Calculated properties

* gaseous Rh(PMe3), name: (trimethylphosphine)rhodium: G0W0@ωB97X-D3(BJ)//ωB97X-D3(BJ) (remark: not checked against measurements) vertical ionization energy from occupied level 7 (counted from the HOMO, degenerate levels as one) 10.5 eV, vertical ionization energy from occupied level 8 (counted from the HOMO, degenerate levels as one) 11.8 eV, vertical ionization energy from occupied level 9 (counted from the HOMO, degenerate levels as one) 13.6 eV, vertical ionization energy from occupied level 10 (counted from the HOMO, degenerate levels as one) 14.0 eV, vertical ionization energy from occupied level 11 (counted from the HOMO, degenerate levels as one) 14.8 eV, vertical ionization energy from occupied level 12 (counted from the HOMO, degenerate levels as one) 15.2 eV
* gaseous Ca(O2CH), name: (formato)calcium: G0W0@ωB97X-D3(BJ)//ωB97X-D3(BJ) (remark: not checked against measurements) vertical ionization energy from occupied level 7 (counted from the HOMO, degenerate levels as one) 20.1 eV, vertical ionization energy from occupied level 8 (counted from the HOMO, degenerate levels as one) 30.3 eV, vertical ionization energy from occupied level 9 (counted from the HOMO, degenerate levels as one) 33.2 eV
* gaseous Nb(NH2), name: amidoniobium: G0W0@ωB97X-D3(BJ)//ωB97X-D3(BJ) (remark: not checked against measurements) vertical ionization energy from occupied level 7 (counted from the HOMO, degenerate levels as one) 37.4 eV, vertical ionization energy from occupied level 8 (counted from the HOMO, degenerate levels as one) 38.6 eV
* gaseous As(tBu), name: (tert-butyl)arsenic: G0W0@ωB97X-D3(BJ)//ωB97X-D3(BJ) (remark: not checked against measurements) vertical ionization energy from occupied level 7 (counted from the HOMO, degenerate levels as one) 14.5 eV, vertical ionization energy from occupied level 8 (counted from the HOMO, degenerate levels as one) 15.2 eV, vertical ionization energy from occupied level 9 (counted from the HOMO, degenerate levels as one) 15.3 eV, vertical ionization energy from occupied level 10 (counted from the HOMO, degenerate levels as one) 16.8 eV, vertical ionization energy from occupied level 11 (counted from the HOMO, degenerate levels as one) 17.4 eV, vertical ionization energy from occupied level 12 (counted from the HOMO, degenerate levels as one) 19.0 eV
* gaseous ZrMe(OMe), name: methoxo(methyl)zirconium: G0W0@ωB97X-D3(BJ)//ωB97X-D3(BJ) (remark: not checked against measurements; a ground state's spin is unsure) vertical ionization energy from occupied level 7 (counted from the HOMO, degenerate levels as one) 15.5 eV, vertical ionization energy from occupied level 8 (counted from the HOMO, degenerate levels as one) 15.5 eV, vertical ionization energy from occupied level 9 (counted from the HOMO, degenerate levels as one) 21.1 eV, vertical ionization energy from occupied level 10 (counted from the HOMO, degenerate levels as one) 22.0 eV, vertical ionization energy from occupied level 11 (counted from the HOMO, degenerate levels as one) 29.9 eV, vertical ionization energy from occupied level 12 (counted from the HOMO, degenerate levels as one) 35.4 eV
* gaseous Fe(acac), name: (acetylacetonato)iron: G0W0@ωB97X-D3(BJ)//ωB97X-D3(BJ) (remark: not checked against measurements; a ground state's spin is unsure) vertical ionization energy from occupied level 7 (counted from the HOMO, degenerate levels as one) 11.4 eV, vertical ionization energy from occupied level 8 (counted from the HOMO, degenerate levels as one) 11.5 eV, vertical ionization energy from occupied level 9 (counted from the HOMO, degenerate levels as one) 12.4 eV, vertical ionization energy from occupied level 10 (counted from the HOMO, degenerate levels as one) 12.6 eV, vertical ionization energy from occupied level 11 (counted from the HOMO, degenerate levels as one) 12.7 eV, vertical ionization energy from occupied level 12 (counted from the HOMO, degenerate levels as one) 12.8 eV
* gaseous Fe(CO)(NO), name: carbonyl(nitrosyl)iron: G0W0@ωB97X-D3(BJ)//ωB97X-D3(BJ) (remark: not checked against measurements; spin-contaminated) vertical ionization energy from occupied level 7 (counted from the HOMO, degenerate levels as one) 9.9 eV, vertical ionization energy from occupied level 8 (counted from the HOMO, degenerate levels as one) 10.7 eV, vertical ionization energy from occupied level 9 (counted from the HOMO, degenerate levels as one) 14.1 eV, vertical ionization energy from occupied level 10 (counted from the HOMO, degenerate levels as one) 14.1 eV, vertical ionization energy from occupied level 11 (counted from the HOMO, degenerate levels as one) 15.3 eV, vertical ionization energy from occupied level 12 (counted from the HOMO, degenerate levels as one) 15.7 eV
* gaseous Zr(OMe)3, name: trimethoxozirconium: G0W0@ωB97X-D3(BJ)//ωB97X-D3(BJ) (remark: not checked against measurements) vertical ionization energy from occupied level 7 (counted from the HOMO, degenerate levels as one) 15.4 eV, vertical ionization energy from occupied level 8 (counted from the HOMO, degenerate levels as one) 21.7 eV, vertical ionization energy from occupied level 9 (counted from the HOMO, degenerate levels as one) 29.8 eV, vertical ionization energy from occupied level 10 (counted from the HOMO, degenerate levels as one) 35.6 eV, vertical ionization energy from occupied level 11 (counted from the HOMO, degenerate levels as one) 36.8 eV
* gaseous TeF, name: tellurium monofluoride: G0W0@ωB97X-D3(BJ)//ωB97X-D3(BJ) (remark: not checked against measurements) vertical ionization energy from occupied level 7 (counted from the HOMO, degenerate levels as one) 15.3 eV, vertical ionization energy from occupied level 8 (counted from the HOMO, degenerate levels as one) 19.8 eV, vertical ionization energy from occupied level 9 (counted from the HOMO, degenerate levels as one) 20.7 eV, vertical ionization energy from occupied level 10 (counted from the HOMO, degenerate levels as one) 36.1 eV
* gaseous B(CF3)Cl2, name: dichloro(trifluoromethyl)borane: G0W0@ωB97X-D3(BJ)//ωB97X-D3(BJ) vertical ionization energy from occupied level 7 (counted from the HOMO, degenerate levels as one) 15.6 eV, vertical ionization energy from occupied level 8 (counted from the HOMO, degenerate levels as one) 16.0 eV, vertical ionization energy from occupied level 9 (counted from the HOMO, degenerate levels as one) 16.1 eV, vertical ionization energy from occupied level 10 (counted from the HOMO, degenerate levels as one) 17.0 eV, vertical ionization energy from occupied level 11 (counted from the HOMO, degenerate levels as one) 17.5 eV
* gaseous Cr(CO)6, name: hexacarbonylchromium: G0W0@ωB97X-D3(BJ)//ωB97X-D3(BJ) (remark: not checked against measurements) vertical ionization energy from occupied level 7 (counted from the HOMO, degenerate levels as one) 19.0 eV, vertical ionization energy from occupied level 8 (counted from the HOMO, degenerate levels as one) 19.9 eV, vertical ionization energy from occupied level 9 (counted from the HOMO, degenerate levels as one) 34.9 eV
* gaseous Rh(EtCp)(CO), name: carbonyl(ethylcyclopentadienyl)rhodium: G0W0@ωB97X-D3(BJ)//ωB97X-D3(BJ) (remark: not checked against measurements; a ground state's spin is unsure) vertical ionization energy from occupied level 7 (counted from the HOMO, degenerate levels as one) 12.5 eV, vertical ionization energy from occupied level 8 (counted from the HOMO, degenerate levels as one) 13.3 eV, vertical ionization energy from occupied level 9 (counted from the HOMO, degenerate levels as one) 13.8 eV, vertical ionization energy from occupied level 10 (counted from the HOMO, degenerate levels as one) 14.2 eV, vertical ionization energy from occupied level 11 (counted from the HOMO, degenerate levels as one) 14.6 eV, vertical ionization energy from occupied level 12 (counted from the HOMO, degenerate levels as one) 14.9 eV
* gaseous RhI2, name: rhodium diiodide: G0W0@ωB97X-D3(BJ)//ωB97X-D3(BJ) (remark: not checked against measurements; a ground state's spin is unsure) vertical ionization energy from occupied level 7 (counted from the HOMO, degenerate levels as one) 10.7 eV, vertical ionization energy from occupied level 8 (counted from the HOMO, degenerate levels as one) 10.9 eV, vertical ionization energy from occupied level 9 (counted from the HOMO, degenerate levels as one) 11.5 eV, vertical ionization energy from occupied level 10 (counted from the HOMO, degenerate levels as one) 12.4 eV, vertical ionization energy from occupied level 11 (counted from the HOMO, degenerate levels as one) 13.0 eV, vertical ionization energy from occupied level 12 (counted from the HOMO, degenerate levels as one) 13.8 eV
* gaseous Mn(CO), name: carbonylmanganese: G0W0@ωB97X-D3(BJ)//ωB97X-D3(BJ) (remark: not checked against measurements) vertical ionization energy from occupied level 7 (counted from the HOMO, degenerate levels as one) 35.7 eV
* gaseous MoCl3(OtBu), name: (tert-butoxo)trichloromolybdenum: G0W0@ωB97X-D3(BJ)//ωB97X-D3(BJ) (remark: not checked against measurements) vertical ionization energy from occupied level 7 (counted from the HOMO, degenerate levels as one) 12.1 eV, vertical ionization energy from occupied level 8 (counted from the HOMO, degenerate levels as one) 12.4 eV, vertical ionization energy from occupied level 9 (counted from the HOMO, degenerate levels as one) 12.4 eV, vertical ionization energy from occupied level 10 (counted from the HOMO, degenerate levels as one) 12.5 eV, vertical ionization energy from occupied level 11 (counted from the HOMO, degenerate levels as one) 12.8 eV, vertical ionization energy from occupied level 12 (counted from the HOMO, degenerate levels as one) 13.1 eV
* gaseous CuCl(NCMe), name: (acetonitrile)chlorocopper: G0W0@ωB97X-D3(BJ)//ωB97X-D3(BJ) (remark: not checked against measurements) vertical ionization energy from occupied level 7 (counted from the HOMO, degenerate levels as one) 17.0 eV, vertical ionization energy from occupied level 8 (counted from the HOMO, degenerate levels as one) 17.5 eV, vertical ionization energy from occupied level 9 (counted from the HOMO, degenerate levels as one) 19.0 eV, vertical ionization energy from occupied level 10 (counted from the HOMO, degenerate levels as one) 22.2 eV, vertical ionization energy from occupied level 11 (counted from the HOMO, degenerate levels as one) 26.5 eV, vertical ionization energy from occupied level 12 (counted from the HOMO, degenerate levels as one) 30.7 eV
* gaseous CrO3, name: chromium trioxide: G0W0@ωB97X-D3(BJ)//ωB97X-D3(BJ) (remark: not checked against measurements) vertical ionization energy from occupied level 7 (counted from the HOMO, degenerate levels as one) 29.8 eV
* gaseous Ir(EtCp)(C2H4), name: (ethylcyclopentadienyl)(ethylene)iridium: G0W0@ωB97X-D3(BJ)//ωB97X-D3(BJ) (remark: not checked against measurements) vertical ionization energy from occupied level 7 (counted from the HOMO, degenerate levels as one) 12.5 eV, vertical ionization energy from occupied level 8 (counted from the HOMO, degenerate levels as one) 12.8 eV, vertical ionization energy from occupied level 9 (counted from the HOMO, degenerate levels as one) 13.4 eV, vertical ionization energy from occupied level 10 (counted from the HOMO, degenerate levels as one) 13.5 eV, vertical ionization energy from occupied level 11 (counted from the HOMO, degenerate levels as one) 14.0 eV, vertical ionization energy from occupied level 12 (counted from the HOMO, degenerate levels as one) 14.4 eV
* gaseous IrH2F2, name: difluorodihydridoiridium: G0W0@ωB97X-D3(BJ)//ωB97X-D3(BJ) (remark: not checked against measurements) vertical ionization energy from occupied level 7 (counted from the HOMO, degenerate levels as one) 14.4 eV, vertical ionization energy from occupied level 8 (counted from the HOMO, degenerate levels as one) 14.5 eV, vertical ionization energy from occupied level 9 (counted from the HOMO, degenerate levels as one) 14.6 eV, vertical ionization energy from occupied level 10 (counted from the HOMO, degenerate levels as one) 14.9 eV, vertical ionization energy from occupied level 11 (counted from the HOMO, degenerate levels as one) 15.2 eV, vertical ionization energy from occupied level 12 (counted from the HOMO, degenerate levels as one) 15.4 eV
* gaseous MoHF3, name: trifluorohydridomolybdenum: G0W0@ωB97X-D3(BJ)//ωB97X-D3(BJ) (remark: not checked against measurements) vertical ionization energy from occupied level 7 (counted from the HOMO, degenerate levels as one) 16.9 eV, vertical ionization energy from occupied level 8 (counted from the HOMO, degenerate levels as one) 36.4 eV, vertical ionization energy from occupied level 9 (counted from the HOMO, degenerate levels as one) 37.2 eV
* gaseous Ir(O2CH), name: (formato)iridium: G0W0@ωB97X-D3(BJ)//ωB97X-D3(BJ) (remark: not checked against measurements; a ground state's spin is unsure) vertical ionization energy from occupied level 7 (counted from the HOMO, degenerate levels as one) 10.2 eV, vertical ionization energy from occupied level 8 (counted from the HOMO, degenerate levels as one) 11.5 eV, vertical ionization energy from occupied level 9 (counted from the HOMO, degenerate levels as one) 11.9 eV, vertical ionization energy from occupied level 10 (counted from the HOMO, degenerate levels as one) 12.4 eV, vertical ionization energy from occupied level 11 (counted from the HOMO, degenerate levels as one) 12.7 eV, vertical ionization energy from occupied level 12 (counted from the HOMO, degenerate levels as one) 15.4 eV
* gaseous GaH(OtBu), name: (tert-butoxo)hydridogallium: G0W0@ωB97X-D3(BJ)//ωB97X-D3(BJ) (remark: not checked against measurements) vertical ionization energy from occupied level 7 (counted from the HOMO, degenerate levels as one) 12.5 eV, vertical ionization energy from occupied level 8 (counted from the HOMO, degenerate levels as one) 12.6 eV, vertical ionization energy from occupied level 9 (counted from the HOMO, degenerate levels as one) 13.2 eV, vertical ionization energy from occupied level 10 (counted from the HOMO, degenerate levels as one) 13.8 eV, vertical ionization energy from occupied level 11 (counted from the HOMO, degenerate levels as one) 14.1 eV, vertical ionization energy from occupied level 12 (counted from the HOMO, degenerate levels as one) 14.4 eV
* gaseous Ru(O)H2, name: dihydridooxoruthenium: G0W0@ωB97X-D3(BJ)//ωB97X-D3(BJ) (remark: not checked against measurements) vertical ionization energy from occupied level 7 (counted from the HOMO, degenerate levels as one) 12.7 eV, vertical ionization energy from occupied level 8 (counted from the HOMO, degenerate levels as one) 13.0 eV, vertical ionization energy from occupied level 9 (counted from the HOMO, degenerate levels as one) 13.9 eV, vertical ionization energy from occupied level 10 (counted from the HOMO, degenerate levels as one) 14.4 eV, vertical ionization energy from occupied level 11 (counted from the HOMO, degenerate levels as one) 27.7 eV, vertical ionization energy from occupied level 12 (counted from the HOMO, degenerate levels as one) 29.0 eV
* gaseous CF2Br, name: bromodifluoromethyl radical: G0W0@ωB97X-D3(BJ)//ωB97X-D3(BJ) (remark: not checked against measurements) vertical ionization energy from occupied level 7 (counted from the HOMO, degenerate levels as one) 17.0 eV, vertical ionization energy from occupied level 8 (counted from the HOMO, degenerate levels as one) 18.2 eV, vertical ionization energy from occupied level 9 (counted from the HOMO, degenerate levels as one) 18.9 eV, vertical ionization energy from occupied level 10 (counted from the HOMO, degenerate levels as one) 19.1 eV, vertical ionization energy from occupied level 11 (counted from the HOMO, degenerate levels as one) 20.2 eV, vertical ionization energy from occupied level 12 (counted from the HOMO, degenerate levels as one) 22.8 eV
* gaseous Mo(CO)2(PF3), name: dicarbonyl(trifluorophosphine)molybdenum: G0W0@ωB97X-D3(BJ)//ωB97X-D3(BJ) (remark: not checked against measurements) vertical ionization energy from occupied level 7 (counted from the HOMO, degenerate levels as one) 14.9 eV, vertical ionization energy from occupied level 8 (counted from the HOMO, degenerate levels as one) 15.2 eV, vertical ionization energy from occupied level 9 (counted from the HOMO, degenerate levels as one) 15.3 eV, vertical ionization energy from occupied level 10 (counted from the HOMO, degenerate levels as one) 15.5 eV, vertical ionization energy from occupied level 11 (counted from the HOMO, degenerate levels as one) 16.8 eV, vertical ionization energy from occupied level 12 (counted from the HOMO, degenerate levels as one) 17.9 eV
* gaseous Fe(dmbd), name: (2,3-dimethylbutadiene)iron: G0W0@ωB97X-D3(BJ)//ωB97X-D3(BJ) (remark: not checked against measurements) vertical ionization energy from occupied level 7 (counted from the HOMO, degenerate levels as one) 10.7 eV, vertical ionization energy from occupied level 8 (counted from the HOMO, degenerate levels as one) 10.8 eV, vertical ionization energy from occupied level 9 (counted from the HOMO, degenerate levels as one) 10.9 eV, vertical ionization energy from occupied level 10 (counted from the HOMO, degenerate levels as one) 11.0 eV, vertical ionization energy from occupied level 11 (counted from the HOMO, degenerate levels as one) 11.4 eV, vertical ionization energy from occupied level 12 (counted from the HOMO, degenerate levels as one) 11.9 eV
* gaseous GeFBr2, name: dibromofluorogermyl radical: G0W0@ωB97X-D3(BJ)//ωB97X-D3(BJ) (remark: not checked against measurements) vertical ionization energy from occupied level 7 (counted from the HOMO, degenerate levels as one) 13.2 eV, vertical ionization energy from occupied level 8 (counted from the HOMO, degenerate levels as one) 15.0 eV, vertical ionization energy from occupied level 9 (counted from the HOMO, degenerate levels as one) 15.4 eV, vertical ionization energy from occupied level 10 (counted from the HOMO, degenerate levels as one) 15.5 eV, vertical ionization energy from occupied level 11 (counted from the HOMO, degenerate levels as one) 18.2 eV, vertical ionization energy from occupied level 12 (counted from the HOMO, degenerate levels as one) 18.6 eV
* gaseous 4-NCC6H4NH2, name: 4-aminobenzonitrile: G0W0@ωB97X-D3(BJ)//ωB97X-D3(BJ) vertical ionization energy from occupied level 7 (counted from the HOMO, degenerate levels as one) 14.0 eV, vertical ionization energy from occupied level 8 (counted from the HOMO, degenerate levels as one) 14.0 eV, vertical ionization energy from occupied level 9 (counted from the HOMO, degenerate levels as one) 15.1 eV, vertical ionization energy from occupied level 10 (counted from the HOMO, degenerate levels as one) 15.5 eV, vertical ionization energy from occupied level 11 (counted from the HOMO, degenerate levels as one) 15.6 eV, vertical ionization energy from occupied level 12 (counted from the HOMO, degenerate levels as one) 17.6 eV
* gaseous IrCl(CO)3, name: tricarbonylchloroiridium: G0W0@ωB97X-D3(BJ)//ωB97X-D3(BJ) (remark: not checked against measurements) vertical ionization energy from occupied level 7 (counted from the HOMO, degenerate levels as one) 12.1 eV, vertical ionization energy from occupied level 8 (counted from the HOMO, degenerate levels as one) 15.7 eV, vertical ionization energy from occupied level 9 (counted from the HOMO, degenerate levels as one) 16.5 eV, vertical ionization energy from occupied level 10 (counted from the HOMO, degenerate levels as one) 17.2 eV, vertical ionization energy from occupied level 11 (counted from the HOMO, degenerate levels as one) 17.4 eV, vertical ionization energy from occupied level 12 (counted from the HOMO, degenerate levels as one) 18.3 eV
* gaseous ZrCpBr, name: bromo(cyclopentadienyl)zirconium: G0W0@ωB97X-D3(BJ)//ωB97X-D3(BJ) (remark: not checked against measurements) vertical ionization energy from occupied level 7 (counted from the HOMO, degenerate levels as one) 13.9 eV, vertical ionization energy from occupied level 8 (counted from the HOMO, degenerate levels as one) 14.2 eV, vertical ionization energy from occupied level 9 (counted from the HOMO, degenerate levels as one) 14.3 eV, vertical ionization energy from occupied level 10 (counted from the HOMO, degenerate levels as one) 18.1 eV, vertical ionization energy from occupied level 11 (counted from the HOMO, degenerate levels as one) 18.5 eV, vertical ionization energy from occupied level 12 (counted from the HOMO, degenerate levels as one) 22.5 eV
* gaseous Ti(NMe2)3(OSiH3), name: tris(dimethylamido)(siloxo)titanium: G0W0@ωB97X-D3(BJ)//ωB97X-D3(BJ) (remark: not checked against measurements) vertical ionization energy from occupied level 7 (counted from the HOMO, degenerate levels as one) 13.1 eV, vertical ionization energy from occupied level 8 (counted from the HOMO, degenerate levels as one) 13.8 eV, vertical ionization energy from occupied level 9 (counted from the HOMO, degenerate levels as one) 13.8 eV, vertical ionization energy from occupied level 10 (counted from the HOMO, degenerate levels as one) 14.9 eV, vertical ionization energy from occupied level 11 (counted from the HOMO, degenerate levels as one) 15.4 eV, vertical ionization energy from occupied level 12 (counted from the HOMO, degenerate levels as one) 15.8 eV
* gaseous Co(MeCp)(C4H6), name: (butadiene)(methylcyclopentadienyl)cobalt: G0W0@ωB97X-D3(BJ)//ωB97X-D3(BJ) (remark: not checked against measurements) vertical ionization energy from occupied level 7 (counted from the HOMO, degenerate levels as one) 9.3 eV, vertical ionization energy from occupied level 8 (counted from the HOMO, degenerate levels as one) 11.2 eV, vertical ionization energy from occupied level 9 (counted from the HOMO, degenerate levels as one) 12.6 eV, vertical ionization energy from occupied level 10 (counted from the HOMO, degenerate levels as one) 12.8 eV, vertical ionization energy from occupied level 11 (counted from the HOMO, degenerate levels as one) 13.4 eV, vertical ionization energy from occupied level 12 (counted from the HOMO, degenerate levels as one) 13.5 eV